DFT results

Task: estimate the PET-OMat-S (machine-learned potential) result for orthorhombic LiCaN in Pnma (ε$_{biax}$ = +1% in the (001) plane).
Answer: strain energy per atom 1.217 meV per atom and avg. in-plane stress (+ = tension) 1.346 GPa

Q: What does DFT-PBEsol give for monoclinic CdHg$_{2}$Zn$_{3}$O$_{6}$ in Cm (ε$_{biax}$ = +1.5% in the (100) plane)?
A: The strain energy per atom is 1.860 meV per atom and the avg. in-plane stress (+ = tension) is 1.536 GPa.

Task: estimate the PET-OMAD-S (machine-learned potential) result for orthorhombic NbW$_{2}$Mo$_{2}$Si$_{10}$ in Fmmm (ε$_{biax}$ = +0.8% in the (100) plane).
Answer: strain energy per atom 2.685 meV per atom and avg. in-plane stress (+ = tension) 3.857 GPa

Q: What does MACE-MPA-0 (machine-learned potential) give for monoclinic HfTi$_{5}$N$_{6}$ in C2/m (under uniaxial strain of +1.6% in the [100] direction, other dimensions fixed)?
A: The strain energy per atom is 3.616 meV per atom and the uniaxial stress (+ tensile, − compressive) is 7.070 GPa.

Q: What does DFT-PBEsol give for ScInN2 in C2/m (+1.5% shear strain between [001] and [010])?
A: The strain energy per atom is 0.943 meV per atom and the shearing stress is 1.718 GPa.

Task: estimate the DFT-PBE result for orthorhombic GaAlP$_{2}$ in Pmn2$_{1}$ (ε$_{biax}$ = +1.5% in the (001) plane).
Answer: strain energy per atom 3.637 meV per atom and avg. in-plane stress (+ = tension) 1.852 GPa

Task: estimate the DFT-PBEsol result for trigonal In$_{2}$AlAsSb$_{2}$ in P3m1 (ε$_{biax}$ = +1.6% in the (0001) plane).
Answer: strain energy per atom 4.569 meV per atom and avg. in-plane stress (+ = tension) 1.474 GPa

Task: estimate the MACE-MPA-0 (machine-learned potential) result for La2Ni2Ga3Al in Amm2 (-1.5% biaxial strain in the (010) plane).
Answer: strain energy per atom 4.637 meV per atom and avg. in-plane stress (+ = tension) -2.499 GPa

Task: estimate the PET-OMat-S (machine-learned potential) result for orthorhombic FeB (iron monoboride) in Pnma (ε$_{biax}$ = -2% in the (010) plane).
Answer: strain energy per atom 8.351 meV per atom and avg. in-plane stress (+ = tension) -8.113 GPa

Q: What does MACE-MPA-0 (machine-learned potential) give for monoclinic Pb$_{4}$Sn$_{3}$Te$_{7}$ in C2/m (uniaxial [100] strain of +2%)?
A: The strain energy per atom is 2.921 meV per atom and the uniaxial stress (+ tensile, − compressive) is 1.348 GPa.

Q: What does DFT-r2SCAN give for monoclinic B$_{6}$N$_{5}$P in Cm (ε$_{biax}$ = +1% in the (010) plane)?
A: The strain energy per atom is 3.515 meV per atom and the avg. in-plane stress (+ = tension) is 8.089 GPa.

Q: What does PET-OMAD-S (machine-learned potential) give for rhombohedral Hf$_{3}$ZrMo$_{8}$ in R3m (+1.6% biaxial (0001) strain at constant perpendicular cell length)?
A: The strain energy per atom is 10.71 meV per atom and the avg. in-plane stress (+ = tension) is 5.935 GPa.

Q: What does MACE-MPA-0 (machine-learned potential) give for monoclinic LaAsTe$_{3}$ in P2$_{1}$/m (uniaxial [100] strain of +3%) (remark: doubtful: it relaxed to a cell whose proportions differ from the given one's by over 8%)?
A: The strain energy per atom is 5.432 meV per atom and the uniaxial stress (+ tensile, − compressive) is 1.814 GPa.

Q: What does Stillinger-Weber (force field) give for rhombohedral CdZn$_{4}$S$_{4}$Se in R3m (ε$_{biax}$ = +1.5% in the (0001) plane)?
A: The strain energy per atom is 4.240 meV per atom and the avg. in-plane stress (+ = tension) is 2.120 GPa.

Q: What does DFT-PBE give for orthorhombic Pb$_{2}$HfSnO$_{6}$ in Pmm2 (ε$_{biax}$ = +2% in the (010) plane)?
A: The strain energy per atom is 7.419 meV per atom and the avg. in-plane stress (+ = tension) is 4.232 GPa.

Task: estimate the PET-MAD-S 1.6+D3(BJ) (machine-learned potential) result for cubic perovskite cesium cadmium fluoride in Pm$\bar{3}$m (uniaxial [110] strain of +2%).
Answer: strain energy per atom 1.400 meV per atom and uniaxial stress (+ tensile, − compressive) 1.293 GPa